compound; symmetry; system; functional; remark; result
Ba2Ga6IrRu; Fm-3m, no. 225; Au replacing Ru (Au(Ru)), 1 out of 4; DFT (r2SCAN); -; "average distance from the impurity site to the 6 nearest atoms 2.572 angstrom; change in cell volume per atom -0.305 %"
SSb; P-3m1, no. 164; Te replacing Sb (Te(Sb)) (site 2 of 3), 1 out of 18; r²SCAN+D3(BJ); -; average distance from the impurity site to the 6 nearest atoms 2.992 angstrom
MgPb2Sn3Te6; C2/m, no. 12; Bi replacing Sn (Bi(Sn)) (site 2 of 2), 16.7% Bi-doped; DFT-PBEsol; -; "average distance from the impurity site to the 6 nearest atoms 3.155 angstrom; change in cell volume per atom 0.580 %"
O9Te4; R-3, no. 148; Li replacing Te (Li(Te)) (6-fold site), 1 out of 8; rev-vdW-DF2; -; "average distance from the impurity site to the 6 nearest atoms 2.311 angstrom; change in cell volume per atom 6.789 %"
magnesium peroxide; Pa-3, no. 205; As replacing Mg (As(Mg)), 1 out of 16; DFT (r2SCAN); doubtful: the cell's symmetry or starting geometry may have kept it from a lower structure; average distance from the impurity site to the 6 nearest atoms 2.151 angstrom
ClF6K; R-3, no. 148; S replacing Cl (S(Cl)), 1 out of 4; DFT (r2SCAN); doubtful: the cell's symmetry or starting geometry may have kept it from a lower structure; average distance from the impurity site to the 6 nearest atoms 1.578 angstrom
NbSe2; P63/mmc; Na substituting for Nb (site 2 of 2), 1 in 12; rev-vdW-DF2; -; "average distance from the impurity site to the 6 nearest atoms 3.043 angstrom; change in cell volume per atom 4.882 %"
Pb3SnTe4; R-3m, no. 166; Se replacing Te (Se(Te)) (next to 3 Pb and 3 Sn), 1 out of 16; DFT (r2SCAN); -; average distance from the impurity site to the 6 nearest atoms 3.152 angstrom
NaCaCrH6; F-43m; Ni substituting for Cr, 1 in 4; DFT (r2SCAN); doubtful; average distance from the impurity site to the 6 nearest atoms 1.528 angstrom
HfN4TiZr2; P3m1, no. 156; Ru replacing Zr (Ru(Zr)) (site 2 of 2), 1 out of 8; DFT (r2SCAN); doubtful: a label or description may not fit the structure that was computed; average distance from the impurity site to the 6 nearest atoms 2.334 angstrom
6H-barium titanate; -; Sc replacing Ti (Sc(Ti)) (site 1 of 2), 1 out of 6; DFT (r2SCAN); doubtful: the cell's symmetry or starting geometry may have kept it from a lower structure; average distance from the impurity site to the 6 nearest atoms 2.098 angstrom
Cr3HfN7Ti3; R3m, no. 160; Pb replacing Ti (Pb(Ti)) (site 1 of 3), 16.7% Pb-doped; DFT-PBEsol; -; "average distance from the impurity site to the 6 nearest atoms 2.880 angstrom; change in cell volume per atom 9.325 %"
NiAs-type aluminum arsenide; P6_3/mmc, no. 194; O replacing As (O(As)), 1 out of 18; DFT (r2SCAN); doubtful: a label or description may not fit the structure that was computed; average distance from the impurity site to the 6 nearest atoms 2.521 angstrom
W3Mo3Cr2N8; P3m1; Sn substituting for Mo (site 2 of 3), 16.7% Sn; DFT-PBEsol; doubtful: the cells may differ in a second way, such as a distortion that only some of them made, so their differences needn't come from the stated change; average distance from the impurity site to the 6 nearest atoms 2.611 angstrom
La3CoSn; Pm-3m; Ir substituting for Co, 1 in 8; DFT-PBEsol; -; "average distance from the impurity site to the 6 nearest atoms 2.762 angstrom; change in cell volume per atom 1.929 %"